Formula	Symmetry	Theory	Mean atomic volume [Å³ per atom]
ordered Be3Cd0.5Hg0.5S4	No. 216	PET-MAD-S 1.6 (machine-learned potential)	17.0
MgPtO3	No. 161	r²SCAN	10.5